formula	space group	functional	result
SrTe₂O₅	P2₁/c	DFT-r2SCAN	mean Bader charge (Sr) 1.68 e; mean Bader charge (Te) 2.33 e; mean Bader charge (O) -1.27 e
ZnFe₂F₆	P4₂/mnm	r²SCAN+U	field gradient Vzz (Zn) 3.32 ×10²¹ V/m²; field gradient's asymmetry (Zn) 0.91; quadrupole coupling size (Zn) 9.78 MHz; highest NQR line (Zn) 2.62 MHz; field gradient Vzz (Fe) 17.3 ×10²¹ V/m²; field gradient's asymmetry (Fe) 0.25
LaZnFe₂O₆	Pm	r²SCAN+U	magnetic moment 0.00 μB per atom
BaSr₂CaPd	P4/mmm	DFT-r2SCAN	wavelength (dip in reflectance) 400 nm; reflectance (dip in reflectance) 37 %
Ba₂P₂O₇	P1	DFT-r2SCAN	elastic constant (C45) -4.7 GPa; elastic constant (C46) 0.3 GPa; elastic constant (C56) 3.0 GPa
CsZnCmS₃	Cmcm	r²SCAN+rVV10	electron effective mass 1.20 electron masses
Sc₆PdP₂Se₃	C2/m	DFT-r2SCAN	resistivity times mean free path along worst axis 31.8 ×10⁻¹⁶ Ω m²
La2Pd6SnB	R-3m	DFT-r2SCAN	mean Bader charge (La) 1.62 e; mean Bader charge (Pd) -0.57 e; mean Bader charge (Sn) -0.01 e; mean Bader charge (B) 0.19 e